{"formula": "omega-Ti", "xc": "WC", "density of states within about 0.4 eV of the Fermi energy [states/eV per atom]": 1.127}
{"formula": "tetragonal NbHfSr2O6", "sg": "#123", "xc": "r2SCAN meta-GGA", "density of states within about 0.4 eV of the Fermi energy [states/eV per atom]": 0.203}